| Crystal | System | Functional | Remark | Result |
|---|---|---|---|---|
| Cr on Mo's site beside O on S's site in free-standing monolayer 2H-MoS2 | - | DFT-HSE06 | may be a broken-symmetry spin state; such sites, shapes and spins missed their lab check | net spin moment (charge +1) 1 μB; net spin moment (charge 0) 0.0 μB; net spin moment (charge -1) 1 μB |
| decomposition of chemisorbed or physisorbed CH3CHCH to surface-bound CH2CHCH and H on Hf/N-terminated HfN(100) | - | RPBE//rev-vdW-DF2 | the program warned about an electronic state | activation barrier from the adsorbed reactant 1.40 eV |
| gas-phase dissociative ionization e⁻ + Ru(CO)4(PMe3) → Ru(CO)4⁺ + PMe3 + 2 e⁻ | - | B2GP-PLYP-D3(BJ)//ωB97X-D3(BJ) | not checked against measurements | thermochemical threshold energy at 0 K 9.99 eV |
| 4H-carborundum | complex formed by interstitial nitrogen and interstitial hydrogen, 4H polytype, charge +1, spin 1/2, about Cs symmetry, nucleus: Si with 1 N at 1.75 Å and 3 C at 1.84 to 1.88 Å, 1.75 Å from the atom with the most spin | r2SCAN on HSE06 geometries | the isotropic part lacks core polarization | isotropic ²⁹Si hyperfine coupling a 16.8 MHz; axial ²⁹Si hyperfine coupling b (A∥ = a + 2b) 0.37 MHz |
| amorphous indium gallium zinc oxide with an atomic ratio of In:Ga:Zn = 2:1:1 | Zn atom (bonded to 4 O; 3.72 Å from the defect) at an O vacancy (charge +2; the missing O was bonded to 2 In and 1 Ga; nearest metals In at 2.2 Å, Ga at 2.7 Å, Zn at 2.7 Å, In at 2.7 Å and Zn at 3.0 Å) | DFT-r2SCAN | such values missed their lab check; a learned potential made the glass | quadrupole coupling C_Q of ⁶⁷Zn 19.2 MHz; field-gradient asymmetry η 0.85 |
| α-cristobalite SiO2(101) with 4.9 Q³ silanols/nm² | surface O atom (bonded to Si, and to Al of the adsorbate; 0.4 Å below the adsorbate-free surface's top heavy atom) beside the adsorbed product of the step O-AlMe(OiPr)* + NH3 → O-Al(NH2)(OiPr)* + CH4 (earlier: AlMe2(OiPr) monomer binds at O-H and loses Me as CH4), coverage 0.61 per nm² | r2SCAN+rVV10 | the product may have lower forms | bond length O-Si 1.59 Å; bond length O-Al (to the adsorbate) 1.72 Å |
| isolated neutral Na–S diatomic system | lowest electronic state found, relative to the separate atoms | scalar-relativistic PBE0 | not checked against measurements | interaction energy (0.4 Å apart) 849.1 eV; interaction energy (0.45 Å apart) 650.9 eV; interaction energy (0.5 Å apart) 502.2 eV; interaction energy (0.6 Å apart) 283.2 eV; interaction energy (0.7 Å apart) 163.8 eV; interaction energy (0.8 Å apart) 99.18 eV |
| amorphous HfO2 with 6.7 F atoms/nm² | surface O atom (bonded to H and 3 Hf; 3.4 Å below the adsorbate-free surface's top heavy atom) beside reacted acetic acid (split into C2H3O2 (on Hf) and H (on O)), coverage 0.84 per nm² | r2SCAN ΔSCF on r2SCAN+rVV10 geometries | its lab check passed, but had no case like this; one small patch, and a learned potential made the glass; the surface is metastable, as it has a lower form; other products may be lower | core-level O 1s binding energy (from the vacuum level of the adsorbate-free surface, calibrated to one measured line) 537.93 eV; core-level O 1s binding-energy shift (relative to the substrate's own line) 2.30 eV; initial-state part of the O 1s shift (relative to the substrate's own line) 1.36 eV; final-state (screening) part of the O 1s shift (relative to the substrate's own line) 0.94 eV |
| sphalerite-type AlN with B occupying 12.5% of the cation sublattice | stress-free, one quasi-random Al42B6N48 cell | r2SCAN+rVV10 | - | mean Bader charge of Al 2.49 e; mean Bader charge of B 2.18 e; mean Bader charge of N -2.45 e |
| dissociation of adsorbed SiBr2I into SiBrI* and Br* on Si-terminated TaSi2(10-12) | - | rev-vdW-DF2 | - | Br-Si distance in the transition state (breaking bond) 3.02 Å; magnitude of the transition state's imaginary frequency (rigid slab) 66 cm-1; net Bader charge on the adsorbate in the transition state -0.71 e; zero-point correction to the forward barrier -0.01 eV |
| Si(100)-(2×1), with one H on each dimer atom | etch step (*Ge)2(*GeH)SiF + HF(g) + H2O(g) → (*Ge)(*GeH)SiF2 + *GeH + H2O(g) (HF breaking the Si-Ge back bond, with H2O as the proton's relay; Ge in place of three of the site's Si neighbours), 1.18 nm² cell | r2SCAN+rVV10 | the saddle covers only a later part of the step | lower bound on the transition state's imaginary frequency 190 cm-1 |
| amorphous InGaZnO4 | O atom (bonded to 1 In, 1 Ga and 2 Zn; to 1 In, 1 Ga and 1 Zn without the defect; 3.44 Å from the defect) at an O vacancy (charge 0; the missing O was bonded to 3 In and 1 Zn; nearest metals Zn at 1.6 Å, In at 2.0 Å, In at 2.3 Å, In at 2.5 Å and Zn at 3.0 Å) | DFT-r2SCAN | such values missed their lab check; a learned potential made the glass | quadrupole coupling C_Q of ¹⁷O 3.14 MHz; field-gradient asymmetry η 0.74 |
| Ca3Zr2O7 in the Ruddlesden-Popper structure | (001) film at 0% biaxial strain, space group Cmc21 | DD-PBE0 on r2SCAN+rVV10 geometries | not checked against measurements | computed band gap 6.2 eV |
| nonpolar o-phase (Pbcn) Hf0.5Zr0.5O2 (111) film with 2 layers of metal ions and vacuum on both sides | indexed on a 4.9 × 5.7 × 5.2 Å cell, Hf and Zr in alternate planes, bare | HSE06 on r2SCAN+rVV10 geometries | not checked against measurements | energy of the crystal that it was cut from relative to the bulk monoclinic (P21/c) phase 84.1 meV per cation |
| 2H-aluminium nitride | zirconium substitutional on aluminum, neutral, 1 unpaired electron, 1e20 defects/cm³, averaged over directions | r2SCAN + T-matrix and Boltzmann transport | this method missed its lab check; leaves out scattering by the defect's spin or reorientation; the change in the bonds probably reaches beyond the atoms calculated; the force constants are rough | lattice thermal conductivity at 300 K (with only the defect's mass change) 162 W/(m K); lattice thermal conductivity at 300 K (with only the defect's force-constant change) 110 W/(m K) |
| W in place of one Si atom 3.1 Å below the Ni-terminated δ-Ni2Si(100) surface | axes b < a < c | rev-vdW-DF2 | this method missed its lab check on pure metals; the clean slab may be magnetic | substitution energy (W taken from solid W, Si returned to solid Si) 2.73 eV |